DFT results

[Rh(C5H7O2)(H2O)4]²⁺ dissolved in water, octahedral, singlet, ligand bound by 2 carbonyl O; ligand, in any protonation state: acetylacetonate by B3LYP-D4/C-PCM with no outer waters -> Rh–O_carbonyl distance to the ligand 1.971 Å, shortest Rh–OH2 bond length 2.050 Å, largest Rh–Ow bond distance 2.094 Å